DFT results

Calculations on Ba2PdSn3 (Fmmm) with r²SCAN yield a reflectivity (450 nm) of 40 %, a reflectivity (550 nm) of 41 %, a reflectivity (633 nm) of 42 % and a reflectivity (650 nm) of 42 %.
With r²SCAN, we obtain for Sc5Ru4Pt (P4/mmm) a CIE 1976 lightness of 71, a CIELAB a* (+ red, − green) of -2, a CIELAB b* (+ yellow, − blue) of 3 and a C*ab of 4.
With r2SCAN+rVV10, we obtain for PaSc₃Tl₃Se₈ (#166) a magnitude of the Pa spin magnetic moment with spin-orbit coupling of 0.82 Bohr magnetons.
Calculations on CuNi₂Ta (#59) with r²SCAN yield a small-sphere absorption in water over the 400–700 nm range of 9.6 μm²/μm³ and a small-sphere absorption in water over the 700–1350 nm range of 4.0 μm²/μm³.
With r²SCAN, we obtain for Zr₄PN₂S (#187) a V/N of 15 Å^3/atom.
With r²SCAN, we obtain for Pt₂BaP₂ (#139) a Fermi-level density of states of 0.48 per eV per atom.
Calculations on Al₄CoLa₂Ge₂ (#139) with r²SCAN yield a ΔEf of -0.6 eV atom⁻¹.
Calculations on the 155Gd Mössbauer resonance in Ag₃Gd₃GeSi₂ (#189) with r²SCAN yield an isomer shift δ at the Gd site referred to a source embedded in SmPd₃ of 0.46 mm/s and a (Vxx − Vyy)/Vzz at the Gd site of 0.39.
Calculations on Ga₂Zn₂Au₂Sc (#166) with r²SCAN yield a CIE 1976 lightness of 77, a CIELAB a* (+ red, − green) of 3, a CIELAB b* (+ yellow, − blue) of 3 and a C*ab of 4.
Calculations on FeMn₂V (#216) with r²SCAN yield a C11 of 92.7 GPa, a C12 of 71.8 GPa and a C44 of 78.6 GPa.
With HSE, we obtain for Cu₂V₃SbP₆O₂₄ (#1) a calculated smallest direct gap of 0.27 eV.
Calculations on Pt₅Ca₂P₂ (#123) with r²SCAN yield a bulk modulus B0 of 147 GPa.
With r²SCAN, we obtain for Ni₃La₂Si₆ (#65) an ε2^inter(0.5 eV) of 33, an ε2^inter(0.75 eV) of 34, an ε2^inter(1 eV) of 33, an ε2^inter(1.25 eV) of 24, an ε2^inter(1.5 eV) of 18 and an ε2^inter(2 eV) of 16.
With r²SCAN, we obtain for Li4Y3PuSe8 (R-3m) a per-atom electron population of the occupied Y(4d) states of 1.8, a per-atom electron population of the occupied Pu(6d) states of 2.1, a per-atom electron population of the occupied Pu(5f) states of 5.3, a plutonium 5f band centre (filled states only, valence band top at zero) of -0.57 eV, a per-atom electron population of the occupied Se(4p) states of 4.8 and a selenium 4p band centre (filled states only, valence band top at zero) of -2.54 eV.
With r²SCAN, we obtain for ZnRu₅V₄ (#123) an ε1 at 633 nm of 13 and a dielectric loss factor ε″ at 633 nm wavelength of 42.
With r²SCAN, we obtain for CrVB₄ (#71) (remark: With all its spins parallel, the crystal lies 0.27 meV per spin above this order in r2SCAN, which is far less than in the model. So its spins don't follow the model, and none of these values can be relied on) a Curie-Weiss temperature θCW of 575 K.